polar orthorhombic (Pca21) ZrO2 with Ce on 9.38% of the cation sites (stress-free, one quasi-random Zr29Ce3O64 cell, lowest unconstrained path found for polarization reversal in 32 formula units) was studied in r2SCAN+rVV10 (remark: not checked against measurements), where its switching barrier equals 24.2 meV per formula unit. Sc-doped wurtzite AlN with Sc on 25% of cation sites, confined to alternate (0001) planes (Al₃₆Sc₁₂N₄₈ cell at zero stress, uniform ferroelectric switching through the h-BN-like structure) was studied in r2SCAN (remark: not checked against measurements), where its switching barrier equals 145.1 meV per formula unit and its energy of the reversed state relative to the start, with the dopants left in place equals 0.0 meV per formula unit. Within r2SCAN+rVV10, polar orthorhombic (Pca21) HfO₂ with Sn on 18.8% of the cation sites (fully relaxed, one Hf₂₆Sn₆O₆₄ SQS, lowest unconstrained polarization switching pathway found for 32 f.u.) (remark: not checked against measurements; the path passes a structure below both polar states; the saddle is unconfirmed; its saddle is one of uniform reversal) is found to have a switching barrier of 26.5 meV per formula unit. Within LDA, wurtzite-type AlN with scandium substituted on 27.1% of the cation sites (ε = 0% (biaxial), (0001) film, Al₃₅Sc₁₃N₄₈ SQS supercell, collective wurtzite-to-wurtzite inversion via the layered-hexagonal geometry) (remark: not checked against measurements) is found to have a switching barrier of 226.5 meV per formula unit and an energy of the reversed state relative to the start, with the dopants left in place of 2.7 meV per formula unit. Within LDA, polar orthorhombic (Pca21) HfO2 with Al on 6.25% of the cation sites and compensating vacancies on 1.56% of the O sites ((001) film at -1% biaxial strain, one quasi-random Hf30Al2O63 cell, uniform polarization reversal with oxygen crossing the cation planes, through Pbcm) (remark: not checked against measurements) is found to have a switching barrier of 143.9 meV per formula unit, an energy of the reversed state relative to the start, with the dopants left in place of 13.6 meV per formula unit and a spontaneous polarization (half the charge switched along c) of 70.5 μC/cm². Within PBEsol, Zn-Si co-doped wurtzite AlN with 8.33% Zn and 8.33% Si on the cation sites ((0001) film, equibiaxial strain +2%, one SQS realization (Al₄₀Zn₄Si₄N₄₈), lowest unconstrained path found for polarization switching in 48 f.u.) (remark: not checked against measurements) is found to have a switching barrier of 79.4 meV per formula unit. HfO₂ in the polar orthorhombic Pca2_1 phase (film orientation (111), biaxial strain -3%, switching mode uniform, path via tetragonal) was studied in HSE06 on r2SCAN+rVV10 geometries (remark: not checked against measurements; the tetragonal structure is distorted), where its switching barrier equals 28.6 meV per formula unit. Within LDA, wurtzite GaN with Be on 2.08% of the cation sites and O on 2.08% of the anion sites (stress-free, one quasi-random Ga47BeN47O cell, uniform polarization reversal through the layered hexagonal structure) (remark: not checked against measurements) is found to have a switching barrier of 473.6 meV per formula unit, an energy of the reversed state relative to the start, with the dopants left in place of 0.0 meV per formula unit and a spontaneous polarization (half the charge switched along c) of 136.2 μC/cm². Within r2SCAN, polar orthorhombic (Pca21) ZrO2 with Ce on 12.5% of the cation sites, with the dopants filling adjacent cation planes in turn, normal to the polar phase's a axis (stress-free, Zr28Ce4O64 cell, uniform polarization reversal with oxygen crossing the cation planes, through Pbcm) (remark: not checked against measurements) is found to have a switching barrier of 136.6 meV per formula unit, an energy of the reversed state relative to the start, with the dopants left in place of 0.0 meV per formula unit and a spontaneous polarization (half the charge switched along c) of 69.8 μC/cm². Within HSE06 on r2SCAN+rVV10 geometries, polar orthorhombic (Pca21) Hf0.5Zr0.5O2 with Ca on 3.12% of the cation sites and compensating vacancies on 1.56% of the O sites ((001) film at -2% biaxial strain, one quasi-random Zr16Hf15CaO63 cell, lowest unconstrained path found for polarization reversal in 32 formula units) (remark: not checked against measurements; the path passes a structure below both polar states) is found to have a switching barrier of 31.7 meV per formula unit. Within LDA, Si-doped, O-deficient polar orthorhombic Pca2_1 Hf₀.₅Zr₀.₅O₂ with Si on 3.12% of cation sites and uncompensated vacancies on 1.56% of O sites (zero stress, one Zr₁₆Hf₁₅SiO₆₃ SQS supercell, coherent switching path through the t-phase) (remark: not checked against measurements) is found to have a switching barrier of 39.6 meV per formula unit, an energy of the reversed state relative to the start, with the dopants left in place of 15.3 meV per formula unit and a spontaneous polarization (half the charge switched along c) of 52.5 μC/cm². Hf₀.₅Zr₀.₅O₂:(Al,Ta) in the polar Pca2₁ phase, on 6.25% and 6.25% of cation sites respectively (no applied stress, Hf₁₄Zr₁₄Al₂Ta₂O₆₄ quasirandom supercell (one configuration), homogeneous reversal via polar-spacer layer interchange) was studied in r2SCAN (remark: not checked against measurements; another path to the same state is lower), where its switching barrier equals 30.4 meV per formula unit.